r2SCAN+rVV10 predicts that the reaction SiMe3(NMe2) → C5H14NSi* + H* (by C-H scission; SiMe3(NMe2) = (dimethylamino)trimethylsilane) on Rh(111) (clean surface) (0.99 nm² supercell) (remark: r2SCAN+rVV10's magnetism here may be an artefact) has a partial charge of the reacting Rh atom at the transition state from Bader analysis of 0.04 e, a partial charge of the reacting C atom at the transition state from Bader analysis of -0.91 e and a partial charge of the reacting H atom at the transition state from Bader analysis of 0.04 e.